{"formula": "orthorhombic Cu2MnSnSe2S2", "sg": "Fmm2", "case": "1/1 superlattice", "xc": "RPBE", "remark": "doubtful: it includes the strain energy of another functional's geometry", "heat of formation [eV atom⁻¹]": -0.34}
{"formula": "tetragonal ordered HfGe0.5Si0.5O4", "sg": "I-4", "xc": "GGA-PBEsol", "remark": "doubtful: it includes the strain energy of another functional's geometry", "heat of formation [eV atom⁻¹]": -2.99}
{"formula": "trigonal ordered YAuSn0.5Ge0.5", "sg": "P3m1", "case": "1/1 superlattice", "xc": "r2SCAN+rVV10", "remark": "doubtful: it includes the strain energy of another functional's geometry", "heat of formation [eV atom⁻¹]": -0.93}
{"formula": "hexagonal ordered W0.5Mo0.5S2", "sg": "P-6m2", "xc": "PBE+D3(BJ)", "heat of formation [eV atom⁻¹]": -0.99}
{"formula": "triclinic LaLuTa2O8", "sg": "P-1", "case": "2/2 superlattice", "xc": "SevenNet-0 (machine-learned potential)", "heat of formation [eV atom⁻¹]": -3.29}
{"formula": "cubic Tl2TeCl6", "sg": "Fm-3m", "xc": "r²SCAN", "heat of formation [eV atom⁻¹]": -0.96}
{"formula": "Ni2Cu2AlIn", "sg": "P3m1", "case": "2 + 2 superlattice", "xc": "PW91", "heat of formation [eV atom⁻¹]": 0.11}
{"formula": "Ti2FeNiSn2", "sg": "P-4m2", "case": "2 + 2 superlattice", "xc": "GGA-PBE", "heat of formation [eV atom⁻¹]": -0.32}
{"formula": "MoWGe2Si2", "sg": "P4mm", "case": "1 + 1 superlattice", "xc": "AM05", "remark": "doubtful: it includes the strain energy of another functional's geometry", "heat of formation [eV atom⁻¹]": -0.33}
{"formula": "orthorhombic TaWMo4", "sg": "Cmme", "case": "2/2 superlattice", "xc": "GGA-PBE", "remark": "doubtful: it includes the strain energy of another functional's geometry", "heat of formation [eV atom⁻¹]": -0.04}
{"formula": "hexagonal Ti2PI", "sg": "P-6m2", "xc": "PW91", "remark": "doubtful: it includes the strain energy of another functional's geometry", "heat of formation [eV atom⁻¹]": -0.67}
{"formula": "orthorhombic ordered Sn0.5Ge0.5S", "sg": "Cmc2_1", "xc": "r²SCAN", "remark": "doubtful: it includes the strain energy of another functional's geometry", "heat of formation [eV atom⁻¹]": -0.32}
{"formula": "hexagonal ordered InAl0.5Ga0.5O3", "sg": "P-6m2", "case": "1/1 superlattice", "xc": "MACE-MPA-0+D3(BJ) (machine-learned potential)", "heat of formation [eV atom⁻¹]": -2.23}
{"formula": "tin disulfide", "case": "two-dimensional structure", "xc": "LDA", "heat of formation [eV atom⁻¹]": -0.48}
{"formula": "triclinic ordered Mg0.5Zn0.5SiS3", "sg": "P1", "case": "2/2 superlattice", "xc": "GGA-PBEsol", "heat of formation [eV atom⁻¹]": -0.79}
{"formula": "triclinic Sr2SeSO6", "sg": "P-1", "case": "2/2 superlattice", "xc": "MACE-MPA-0 (machine-learned potential)", "heat of formation [eV atom⁻¹]": -2.19}